Computed values

Formula  Space group  Theory  Cell length a [angstrom]  b-axis lattice constant [angstrom]  Cell parameter along the c axis [angstrom]  Unit-cell parameter α [deg]  β [deg]  Lattice angle γ [deg]
NaCaB5O6(OH)6·5H2O  P-1  vdW-DF2  6.760  8.884  13.052  105.28  90.61  108.67